{"compound": "YRuZn2", "space_group": "No. 139", "system": "Hg at the Zn position (HgZn), 1 in 16", "method": "r2SCAN+SOC", "average DOS within approximately ±0.4 eV of the Fermi level [states/eV per atom]": 0.358}
{"compound": "Pt2Au2Cu3", "space_group": "No. 2", "system": "In at the Au position (InAu), 1 in 8", "method": "r2SCAN+rVV10", "average DOS within approximately ±0.4 eV of the Fermi level [states/eV per atom]": 0.388}
{"compound": "Sr2Bi3", "space_group": "C2/m", "system": "Ge substituting for Bi (9-fold site), 1 in 15", "method": "HSEsol", "average DOS within approximately ±0.4 eV of the Fermi level [states/eV per atom]": 0.342}
{"compound": "YbAl2Si2", "space_group": "P-3m1", "method": "mBEEF", "average DOS within approximately ±0.4 eV of the Fermi level [states/eV per atom]": 0.110}
{"compound": "La8Ge5Bi", "space_group": "I-4", "system": "Ga substituting for Ge (site 1 of 2), 1 in 10", "method": "HSE12s+SOC", "average DOS within approximately ±0.4 eV of the Fermi level [states/eV per atom]": 0.497}
{"compound": "NbMo2CrC2", "space_group": "No. 156", "method": "r2SCAN+SOC", "remark": "doubtful: the average over energy may be far from the value at the Fermi level itself, and can even change the other way", "average DOS within approximately ±0.4 eV of the Fermi level [states/eV per atom]": 0.553}
{"compound": "Zr5Pb3", "space_group": "No. 193", "system": "Sc at the Zr position (ScZr) (8-fold site), 1 in 20", "method": "SG4", "average DOS within approximately ±0.4 eV of the Fermi level [states/eV per atom]": 0.743}
{"compound": "Ca4AuZn", "space_group": "No. 123", "system": "neutral Au vacancy defect (VAu), 24-atom cell", "method": "PBEsol", "average DOS within approximately ±0.4 eV of the Fermi level [states/eV per atom]": 0.847}
{"compound": "MoPd2", "space_group": "No. 139", "system": "neutral Mo vacancy defect (VMo), 27-atom cell", "method": "r2SCAN", "average DOS within approximately ±0.4 eV of the Fermi level [states/eV per atom]": 0.770}
{"compound": "Sc4O", "space_group": "No. 221", "system": "neutral O interstitial (O(i)), 35-atom cell", "method": "r2SCAN+D3(BJ)-ATM", "average DOS within approximately ±0.4 eV of the Fermi level [states/eV per atom]": 1.265}
{"compound": "K3WS4", "space_group": "No. 217", "method": "PBEsol", "average DOS within approximately ±0.4 eV of the Fermi level [states/eV per atom]": 0.528}
{"compound": "La10Ge3As3", "space_group": "No. 157", "method": "v2-sregTM", "average DOS within approximately ±0.4 eV of the Fermi level [states/eV per atom]": 0.979}